Crystal, Theory, Remark, Hole barrier [eV]
tetragonal Bi2O2Te(112) contacted by B2 NdHg(100), r2SCAN+rVV10 with HSE06 band edges, this method failed a lab check: a barrier's change between two metals on one substrate; 4f levels left out, 0.672
Al3Ni electrode on a-HfO2, r2SCAN with HSE06 band edges, a learned potential made the glass; doubtful, 4.36
a-Ho0.6Si0.4O1.7/4H-SiC insulator-semiconductor interface, r2SCAN with hybrid band edges, a learned potential made the glass; 4f levels left out, 2.44
Co3Cr electrode on a-Al2O3, r2SCAN with HSE06 band edges, a learned potential made the glass; doubtful, 3.94
SrTa electrode on a-ZrO2, r2SCAN with HSE06 band edges, a learned potential made the glass; doubtful, 4.30
amorphous Al0.7In0.3O1.5 on GaN, r2SCAN with hybrid band edges, a learned potential made the glass, 1.48
CdW electrode on a-ZrO2, r2SCAN with HSE06 band edges, a learned potential made the glass; doubtful, 3.95
Ta3Y electrode on a-ZrO2, r2SCAN with HSE06 band edges, a learned potential made the glass; doubtful, 4.31
Bi3Ba on amorphous HfO2, r2SCAN with HSE06 band edges, a learned potential made the glass; doubtful, 4.33
Sb on amorphous Al2O3, r2SCAN with HSE06 band edges, a learned potential made the glass; doubtful, 3.96
Bi3Ta on amorphous SiO2, r2SCAN with HSE06 band edges, a learned potential made the glass; doubtful, 5.18
PbTc on amorphous ZrO2, r2SCAN with HSE06 band edges, a learned potential made the glass; doubtful, 3.84
a-Al0.9Mg0.1O1.05N0.26/GaN insulator-semiconductor interface, r2SCAN with hybrid band edges, a learned potential made the glass, 0.724
a-Al0.7Ga0.3O1.5/GaN insulator-semiconductor interface, r2SCAN with hybrid band edges, a learned potential made the glass, 1.31
a-Be0.6Ta0.4O1.6/GaN insulator-semiconductor interface, r2SCAN with hybrid band edges, a learned potential made the glass, 1.26
ReSi3 on amorphous Al2O3, r2SCAN with HSE06 band edges, a learned potential made the glass; doubtful, 4.18